DFT results

wurtzite-kesterite ZnAg2SiS4, zinc on the silver site (Zn_Ag), 2a site at x = 0.23, y = 0.32, z = 0.75, growth conditions giving the lowest defect formation energy by r2SCAN with HSE06 band edges -> formation energy (EF = Eg/2) 0.69 eV
lithium orthothioborate (Pnma), missing sulfur atom (v_S), Wyckoff position 4c at (0.3, 0.25, 0.16), growth conditions giving the defect its lowest formation energy by r2SCAN with HSE06 band edges -> formation energy (EF = Eg/2) 3.12 eV
monoclinic copper germanium sulphide, missing sulfur atom (v_S), 4a site at x = 0.38, y = 0.42, z = 0.12, growth conditions giving the lowest defect formation energy by r2SCAN with HSE06 band edges (remark: further charges may be stable) -> formation energy (EF = Eg/2) 1.20 eV
ordered Mg0.4Cd0.2Zn0.4Te (I-4m2), cadmium-site neodymium (Nd_Cd), in the growth limit that most favours this defect by r2SCAN+rVV10 with HSE06 band edges -> formation energy (EF = Eg/2) 1.53 eV
antifluorite dimagnesium germanide (Fm-3m), magnesium-site lithium (Li_Mg), in the growth limit that most favours this defect by r2SCAN with HSE06 band edges -> formation energy (EF = Eg/2) 0.06 eV
VSr2N3 (C2/c), nitrogen interstitial (N_i), in the growth limit that most favours this defect by r2SCAN with HSE06 band edges (remark: further charges may be stable) -> formation energy (EF = Eg/2) 2.01 eV
copper germanium selenide (Cc), missing copper atom (v_Cu), 4a site at x = 0.01, y = 0.25, z = 0.5, growth conditions giving the lowest defect formation energy by r2SCAN with HSE06 band edges (remark: further charges may be stable) -> formation energy (EF = Eg/2) 0.30 eV
Ba3As14 (P21/c), arsenic-site silicon (Si_As), 4e site, x = 0.34, y = 0.72, z = 0.72, in the growth limit that most favours the defect by r2SCAN+rVV10 with HSE06 band edges (remark: further charges may be stable) -> formation energy (EF = Eg/2) 0.82 eV
Al2Ru3Si3 (P-1), silicon interstitial (Si_i), in the growth limit that most favours this defect by r2SCAN with HSE06 band edges (remark: further charges may be stable) -> formation energy (EF = Eg/2) 3.81 eV
half-Heusler PtTmSb, missing thulium atom (v_Tm), in the growth limit that most favours this defect by r2SCAN with HSE06 band edges -> formation energy (EF = Eg/2) 1.14 eV
HgCdO2 (C2/m), Hg on Cd's site, in equilibrium with the phases into which the crystal would decompose by r2SCAN with HSE06 band edges (remark: The perfect crystal gains by a distortion that a defect or a carrier set off in another calculation, so it is probably unstable at 0 K, and these numbers are for the undistorted form) -> formation energy (EF = Eg/2) 0.63 eV
ordered Ge0.75Si0.25O2 (P3221), missing oxygen atom (v_O), Wyckoff position 6c at (0.19, 0.55, 0.92), growth conditions giving the defect its lowest formation energy by r2SCAN with HSE06 band edges (remark: further charges may be stable) -> formation energy (EF = Eg/2) 0.54 eV
hexagonal tungsten bronze-type aluminum trifluoride, missing fluorine atom (v_F), at (0.22, 0.73, 0.25), Wyckoff 8g, synthesis conditions most conducive to this defect by r2SCAN with HSE06 band edges -> formation energy (EF = Eg/2) 0.00 eV
indium(III) fluoride (R-3c), indium-site zinc (Zn_In), in the growth limit that most favours this defect by r2SCAN with HSE06 band edges (remark: further charges may be stable) -> formation energy (EF = Eg/2) 0.65 eV
cooperite (platinum monosulfide), sulfur-site nitrogen (N_S), in the growth limit that most favours this defect by r2SCAN with HSE06 band edges -> formation energy (EF = Eg/2) 3.18 eV
Ca5Ga2Sb6 (Pbam), As on Sb's site, site 4h at 0.16 0.09 0.5, in the growth that favours it most by r2SCAN+rVV10 with HSE06 band edges -> formation energy (EF = Eg/2) 0.03 eV
Cu2CdSiS4 (Pmn21), Cd vacancy, in the growth that favours it most by r2SCAN with HSE06 band edges (remark: further charges may be stable) -> formation energy (EF = Eg/2) 0.45 eV
ZnMgLa2Te5 (Cmc21), missing zinc atom (v_Zn), in the growth limit that most favours this defect by r2SCAN+rVV10 with HSE06 band edges (remark: further charges may be stable) -> formation energy (EF = Eg/2) 0.89 eV
ordered InAs0.5P0.5 (P-4m2), arsenic on the indium site (As_In), in the growth limit that most favours this defect by r2SCAN+rVV10 with HSE06 band edges (remark: further charges may be stable) -> formation energy (EF = Eg/2) 1.30 eV
rhombohedral antimony tritelluride (R-3m), tungsten interstitial (W_i), in the growth limit that most favours this defect by r2SCAN+rVV10 with HSE06 band edges (remark: further charges may be stable) -> formation energy (EF = Eg/2) 3.06 eV
Sc4C3 (I-43d), carbon-site boron (B_C), in the growth limit that most favours this defect by r2SCAN with HSE06 band edges -> formation energy (EF = Eg/2) 1.05 eV
argyrodite Ag8GeS6, germanium-site iron (Fe_Ge), in the growth limit that most favours this defect by r2SCAN with HSE06 band edges (remark: further charges may be stable) -> formation energy (EF = Eg/2) 0.62 eV
Ga4AlSb5 (R3m), Mg on Al's site, in the growth that favours it most by r2SCAN+rVV10 with HSE06 band edges -> formation energy (EF = Eg/2) 0.30 eV
Cd2P6O17 (P21/c), oxygen-site chlorine (Cl_O), 4e site, x = 0.45, y = 0.64, z = 0.58, in the growth limit that most favours the defect by r2SCAN with HSE06 band edges (remark: By its imaginary polar vibration the perfect crystal would distort at 0 K, and these numbers are for the undistorted form) -> formation energy (EF = Eg/2) 1.02 eV